First-principles data

bare Cu(111), reaction Ta(NMe2)5 → Ta(NMe2)4* + NMe2* (Ta(NMe2)5 = pentakis(dimethylamido)tantalum) at a full inhibitor layer of aniline (bound by aniline → C6H6N* + ½ H2; 5.4 per nm²), 1.48 nm² cell
functional: rev-vdW-DF2//r2SCAN+rVV10
remark: not checked against measurements; a product has no bond to the surface, and might desorb; a surface atom is drawn up, over an unknown barrier
E(adsorbed products) − E(separated reactants): 1.76 eV

amorphous Al₂O₃ film surface with an areal OH density of 7.2/nm², H2 adsorbed on a full inhibitor layer of 2,2,6,6-tetramethyl-3,5-heptanedione (enol) (bound by Hthd + OH* → C11H19O2* + H2O; 1.8 per nm²), A = 1.11 nm², P = 10 Pa
functional: transition-state theory on r2SCAN+rVV10
remark: this method missed its lab check on layers' densities and losses; one patch of a glass that a learned potential made; the slab has a lower form
log10 of the equilibrium fractional coverage by the intact molecule at 250 °C, ignoring reactions: -8.2

methylated amorphous SiO₂ with 2.8 Si-CH₃/nm² and 1.4 OH/nm² (model of SiOCH), reaction O-H* + Si(OH)(OtBu)3 → O-Si(OH)(OtBu)2* + tBuOH (Si(OH)(OtBu)3 = tris(tert-butoxy)(hydroxy)silane) at a full inhibitor layer of (dimethylamino)trimethylsilane (bound by SiMe3(NMe2) + H* → SiC3H9* + C2H7N; 0.7 per nm²), A = 1.45 nm², P = 10 Pa
functional: transition-state theory on rev-vdW-DF2//r2SCAN+rVV10
remark: not checked against measurements; one patch of a glass that a learned potential made; the slab may have a lower form; with estimated vibrations
log10 of the net rate per site in s⁻¹ at 150 °C, ignoring competing reactions: -18.5
log10 of the net rate per site in s⁻¹ at 250 °C, ignoring competing reactions: -15.8
log10 of the net rate per site in s⁻¹ at 350 °C, ignoring competing reactions: -13.9

molybdenum (110) surface with an ordered (2×1) oxygen adlayer in three-fold hollows at half-monolayer coverage, reaction [C4H9S]* + MoCl5 → Cl* + [C4H9S]MoCl4* at a full inhibitor layer of butanethiol (bound by BuSH → C4H9S* + ½ H2; 5.0 per nm²), less one molecule per cell,, A = 1.82 nm² per cell
functional: optB88-vdW//r2SCAN+rVV10
remark: not checked against measurements; the reference layer relaxed to a lower form
E(adsorbed products) − E(separated reactants): -1.40 eV
ΔE_rxn (separated reactants → separated products): 0.47 eV

clean (110) surface of tungsten, reaction [C8H17O3P]H* + Hf(NMe2)4 → [C8H17O3P]Hf(NMe2)3* + HNMe2 (Hf(NMe2)4 = tetrakis(dimethylamido)hafnium) at a full inhibitor layer of octylphosphonic acid (bound by OctPO3H2 → PC8H18O3* + ½ H2; 5.4 per nm²), less one molecule per cell,, A = 1.48 nm², P = 10 Pa
functional: transition-state theory on optB88-vdW//r2SCAN+rVV10
remark: not checked against measurements; from a constrained structure, not a true saddle; the reference layer relaxed to a lower form; with estimated vibrations
Arrhenius activation energy for reaction from the adsorbed state (250 °C): 5.66 eV
log10 of the rate constant from the adsorbed state in s⁻¹ at 250 °C: -46.0
log10 of the reaction probability at 250 °C: -59.0

bare TiN(100), reaction [C4H9S]* + TiI4 → I* + [C4H9S]TiI3* at a full inhibitor layer of butanethiol (bound by BuSH → C4H9S* + ½ H2; 5.6 per nm²), less one molecule per cell,, 1.78 nm² cell
functional: rev-vdW-DF2//r2SCAN+rVV10
remark: not checked against measurements; in the adsorbed product the ligand only bridges to the surface; other bonds change too; the reference layer relaxed to a lower form
E(adsorbed products) − E(separated reactants): 1.10 eV

amorphous HfO₂ film surface with an areal OH density of 6.7/nm², reaction C8H17S* + H2O → OctSH + OH* at a full inhibitor layer of 1-octanethiol (bound by OctSH + OH* → C8H17S* + H2O; 4.2 per nm²), A = 1.19 nm² per cell
functional: r2SCAN+rVV10
remark: one patch of a glass that a learned potential made
d_O-Hf (new bond, product state): 2.16 Å

bare Ru(0001), tris(dimethylamino)silane adsorbed on a full inhibitor layer of butanethiol (bound by BuSH → C4H9S* + ½ H2; 5.7 per nm²), less one molecule per cell,, 1.57 nm² cell
functional: rev-vdW-DF2//r2SCAN+rVV10
remark: not checked against measurements
molecular adsorption energy, E(surface + molecule) − E(surface) − E(molecule): -0.53 eV